crystal  space group  case  method  remark  result
monoclinic Ge1 O4 Ti1  #8  neutral hydrogen interstitial (Hᵢ), 36 atoms per supercell  r2SCAN meta-GGA  -  net spin moment of the cell 1 μB; largest spin moment on one atom 0.201 μB
tetragonal Ir4 La2 P3 Ti1  #115  neutral titanium on the iridium site (Ti_Ir) (site 3 of 3), vs. pure elements, 30 atoms/cell  SG4  doubtful: it includes the strain energy of another functional's geometry  defect formation energy 2.50 eV
tetragonal Al3 B1 N2 P2  #115  neutral missing boron atom (v_B), 64 atoms per supercell  HSE06 hybrid DFT  -  calculated widest gap near the Fermi level 0.610 eV; calculated gap between filled and empty levels 0.000 eV
cubic Hf1 Ni4 Pt1  #216  -  HISS  -  density of states within about 0.4 eV of the Fermi level 0.529 states/eV per atom
InGa7As3Sb5  Pm  -  SCAN+rVV10  -  calculated gap between filled and empty levels 0.000 eV
trigonal Sb2 Se1 Y3  #164  iodine substitutional on selenium (I_Se), 1 of 4 replaced  HSE06 hybrid DFT  -  density of states within about 0.4 eV of the Fermi level 0.306 states/eV per atom
CdHgZn8Se6Te4  C2  -  DFT (PBEsol)  -  energy of formation -0.49 eV per atom
tetragonal Al4 Cu1 Ni2  #139  -  BEEF-vdW  -  calculated band gap 0.00 eV
anti-CdI2-type Ta₂C  -  lanthanum substitutional on tantalum (La_Ta), 1 of 18 replaced  r2SCAN meta-GGA  -  substitution energy 4.71 eV
rhombohedral F3 O4 P1 Sn3  #146  arsenic substitutional on phosphorus (As_P), 1 of 4 replaced  r2SCAN meta-GGA  -  lattice constant a 11.95 Å; lattice constant c 4.676 Å; mean distance from the doped site to its 4 nearest neighbours 1.691 Å; change in volume per atom 0.573 %
trigonal Ca2 La1 Se3  #164  neutral selenium self-interstitial (Seᵢ), vs. pure elements, 24 atoms/cell  SOGGA  doubtful: it includes the strain energy of another functional's geometry  defect formation energy 0.76 eV
tetragonal Au2 Sr1 Zn2(100)  #139  4.2 Å thin film  DFT (PBEsol)  doubtful: the k-mesh, or the interpolation on it, may be too coarse  work function 3.51 eV